| formula | system | functional | Φ (with adsorbate) [eV] |
|---|---|---|---|
| bare Ru(0001) | intact adsorbed butanal, coverage 0.99 per nm² | r²SCAN on r²SCAN+rVV10 geometries | 4.31 |